vdW-DF-cx predicts that C26H12Se8 (space group No. 2) (remark: doubtful: it includes the strain energy of another functional's geometry) has an energy of formation of 0.3 eV/atom.

PET-OMat-S (machine-learned potential) gives Ba2SrI6 (space group P-62m) (+1.6% uniaxial strain along [11-20]) an energy relative to the unstrained cell of 0.551 meV/atom and a uniaxial stress, positive in tension of 0.257 GPa.

r²SCAN gives Cu4In3Sn3 intermetallic (space group No. 156) a reflectance at 589 nm of 77.77 %, an extinction coefficient at 589 nm of 5.548, a refractive index at 193 nm of 0.619 and an extinction coefficient at 193 nm of 1.999.

PBEsol predicts that Ag2CuNTe4 (space group No. 112) has an energy of formation of 0.3 eV/atom.

PBEsol gives Pt3Co3Ni4 intermetallic (space group No. 156) a density of states within about 0.2 eV of the Fermi level of 1.411 states/eV per atom, a spin polarisation near the Fermi level of -71.11 % and a largest spin moment on one atom of 1.802 μB.

PBEsol predicts that ordered Hf0.5Zr0.5CuGa (space group No. 187) (ordered P-6m2 structure with 75% unlike-atom pairs) (remark: doubtful: the cells may differ in a second way, such as a distortion that only some of them made, so their differences needn't come from the stated change) has an energy relative to the P-6m2 order with 50% unlike pairs of -11.51 meV/atom.

PET-OMat-S (machine-learned potential) gives Na3ReH6 (space group Fm-3m) an energy of formation of 0.0 eV/atom.

BEEF-vdW gives MgAl2Se4 (magnesium aluminum selenide) (space group No. 46) (chemically ordered, C2) a volume of 26 Å³/atom.

rev-vdW-DF2 predicts that HgTcF6 (space group C2/m) has a calculated band gap of 0.0 eV.

r²SCAN gives Hg3Zn3SeTe5 (space group P3m1) an energy of formation of -0.4 eV/atom.

optB86b-vdW predicts that Ti4NO (space group No. 109) (remark: doubtful: it includes the strain energy of another functional's geometry) has an energy of formation of -1.7 eV/atom.

PBEsol+DMFT predicts that TiW4Si3C8 (space group No. 156) has a largest lasting moment of a d shell in the paramagnet of 0.069 μB, a largest instantaneous moment of a d shell of 1.512 μB and a mass enhancement of the quasiparticles of 1.010.

PET-MAD-S 1.6 (machine-learned potential) gives Ba2Sr2SiGe (space group P-4m2) a shear modulus (Hill average) of 14.67 GPa, a Young's modulus (Hill average) of 37.42 GPa, an elastic constant C11 of 46.24 GPa, an elastic constant C12 of 26.00 GPa, an elastic constant C13 of 11.01 GPa and an elastic constant C33 of 61.27 GPa.

TASK predicts that ordered Sr0.5Ca0.5Te2 (space group No. 125) has an onset of strong absorption (10 per μm) of 2.260 eV, a reflectance at 589 nm of 29.91 %, a refractive index at 589 nm of 3.407, an extinction coefficient at 589 nm of 0.146, a refractive index at 193 nm of 2.085 and an extinction coefficient at 193 nm of 1.633.

PBEsol gives ScTiGeN (space group No. 164) a volume of 14 Å³/atom.

r²SCAN gives GaAsAl4N2P4 (space group Cm) a hole mass (harmonic mean over directions) of 1.082 m_e.

MACE-MPA-0 (machine-learned potential) gives Al2VCr2N5 (aluminum vanadium chromium nitride) (space group No. 160) a lowest optical phonon at the zone centre (negative if imaginary) of 97.30 cm⁻¹.

PET-OMat-S (machine-learned potential) gives La3Cu4Sn4 intermetallic (space group No. 217) a bulk modulus of 69 GPa.

rVV10 predicts that Te2SbAsCl2 (space group No. 8) (same cell size and shape as Te2BiAsCl2) has a shear modulus (Hill average) of 13.63 GPa, a Young's modulus (Hill average) of 34.33 GPa and a Poisson's ratio (Hill average) of 0.260.

optPBE-vdW predicts that ordered PbS0.25Te0.75 (space group No. 123) (+1% uniaxial strain parallel to [001]) has an energy relative to the unstrained cell of 1.067 meV/atom and a uniaxial stress, positive in tension of 1.008 GPa.

r²SCAN predicts that Ag7Au intermetallic (space group No. 12) has an energy of formation of 0.0 eV/atom.

rMS-RPBEl predicts that Bi2S2Se (space group No. 166) (remark: doubtful: it includes the strain energy of another functional's geometry) has an energy of formation of -0.2 eV/atom.

r²SCAN gives HfWO4 (space group P4/nmm) (+2% biaxial strain in the (001) plane, other dimensions held) a density of states within about 0.4 eV of the Fermi level of 0.665 states/eV per atom, an energy relative to the unstrained cell of 18.15 meV/atom and a mean in-plane stress, positive in tension of 14.24 GPa.

r²SCAN predicts that CuBiTe (copper bismuth telluride) (space group No. 15) has an energy of formation of 0.0 eV/atom.